Computed values

Task: estimate the r2SCAN+U result for Mn2O3 (manganese(III) oxide) [Iba2].
Answer: enthalpy of formation -1.9 eV per atom
When Mn2O3 (phase not stated) is measured, the formation enthalpy is -959 kJ/mol (298 K).

Task: estimate the hybrid DFT (HSE06) result for CuMgP [Pnma].
Answer: calculated band gap E_g 0.5 eV

Q: What does r2SCAN+rVV10 give for CuBiP2Se6 [R-3]?
A: The first-stage gravimetric selenium release capacity is 4.9 %.

Task: estimate the DFT (r2SCAN) result for PaBr4 (protactinium tetrabromide) [I41/amd].
Answer: site magnetic moment (max.) 0.96 Bohr magnetons, magnetization 0.00 T and energy by which FM order is favored over the best competing order -1 meV per magnetic atom

Task: estimate the vdW-DF3-opt2 result for TlOCl (thallium oxychloride) [Pmmn].
Answer: exfoliation energy (E_exf) 13.0 meV/Å²

Q: What does r2SCAN+rVV10 give for Cu2ZrSi2 [I4/mmm]?
A: The mean atomic volume is 14 A^3/atom.

Q: What does DFT (r2SCAN) give for Ca(O2)2 [C2]?
A: The enthalpy of formation is -1.1 eV per atom.

Task: estimate the DFT (PBE) result for CsTaN2 [Pnma].
Answer: enthalpy of formation -0.9 eV per atom

Q: What does RPBE against the same mixture give for AlNb2C MAX phase [P63/mmc] (compare: mixture)?
A: The RPBE reaction energy for formation from the competing phases is -21 meV per atom.

Task: estimate the DFT (r2SCAN) result for BePd2La [Cmcm].
Answer: shear modulus G 24 GPa and Young's modulus 66 GPa

Q: What does r2SCAN+rVV10 give for Cs2OsO4Cl2 [C2]?
A: The total magnetic moment per atom is 0.0 μB per atom.

Task: estimate the DFT (r2SCAN) result for YTc2 [P63/mmc].
Answer: enthalpy of formation -0.2 eV per atom

Q: What does PBE with independent particles and HSE06's gap, at 589 nm give for LuDyS3 [R3] (gap: HSE06, wavelength: 589, thickness: 500) (remark: 4f levels left out)?
A: The refractive index at 589 nm (for photon energies below the direct gap) is 2.55 and the Δn at 589 nm (for hν < direct E_g) is 0.071.

Q: What does DFT (r2SCAN) give for SnCsO2F [P4/mmm]?
A: The total magnetic moment per atom is 0.0 μB per atom.

Task: estimate the HSE06+D3 result for PtBr2 [R-3m].
Answer: calculated direct band gap 2.63 eV and mass density 7.56 g/cm3
In the lab, PtBr2 (phase not stated) shows a density of 6.65 g/cm³ (298 K).

Task: estimate the r2SCAN+rVV10 result for B2O3 (boron oxide) [Cm] (NM calculation).
Answer: calculated band gap E_g 7.4 eV
Experiment gives B2O3 (amorphous) an optical gap of 7.2 eV.